Computed values

* α-Ti [P63/mmc], +0.5% uniaxial strain along [11-20]: DFT (LDA) lowest Γ-point phonon frequency excluding acoustic modes (imaginary reported as negative) 100.3 cm^-1
* HfMo2Si2C5 [P3m1], on the lattice of TiMo2Si2C5: MACE-MPA-0 (machine-learned potential) lowest Γ-point phonon frequency excluding acoustic modes (imaginary reported as negative) -76.89 cm^-1